DFT results

Task: estimate the r²SCAN+rVV10 result for C5H4O3 in P21/c.
Answer: avg. Bader charge (C) 0.51 e, avg. Bader charge (H) 0.27 e and avg. Bader charge (O) -1.21 e

Q: What does r²SCAN give for Nb3Al2 in P4/mbm?
A: The avg. Bader charge (Nb) is 0.24 e.

Q: What does r²SCAN give for CaLa3Ag2 in Pmc2_1?
A: The avg. Bader charge (Ca) is 1.25 e, the avg. Bader charge (La) is 0.92 e and the avg. Bader charge (Ag) is -2.01 e.

Q: What does r²SCAN give for Pd5Cu2Zn2 in Cm?
A: The avg. Bader charge (Pd) is -0.27 e, the avg. Bader charge (Cu) is 0.20 e and the avg. Bader charge (Zn) is 0.48 e.